substitutional C on the Si site near the SiO2/4H-SiC(1-100) interface, in 4H-SiC, 5.5 Å from interface 1, site coordinated by 4 C
functional: HISS
remark: one site in one model; shallow levels aren't counted
energetically favoured defect charge q throughout the energy gap of 4H-SiC: 0.00 e